{"compound": "ScAu2Ga", "space_group": "P63/mmc", "method": "DFT (r2SCAN)", "electrons per atom (filled shells, Sc 3d)": 1.8, "band centre from the Fermi level (filled shells, Sc 3d) [eV]": -2.64, "electrons per atom (filled shells, Au 5d)": 9.6, "band centre from the Fermi level (filled shells, Au 5d) [eV]": -5.51, "electrons per atom (filled shells, Ga 4s)": 1.4, "band centre from the Fermi level (filled shells, Ga 4s) [eV]": -7.04}
{"compound": "LaScO2Te", "space_group": "Cmcm", "method": "DFT (r2SCAN)", "electrons per atom (filled shells, O 2p)": 4.8, "band centre from the valence band top (filled shells, O 2p) [eV]": -4.12, "electrons per atom (filled shells, Te 5s)": 1.7, "band centre from the valence band top (filled shells, Te 5s) [eV]": -10.25, "electrons per atom (filled shells, Te 5p)": 4.7, "band centre from the valence band top (filled shells, Te 5p) [eV]": -1.73}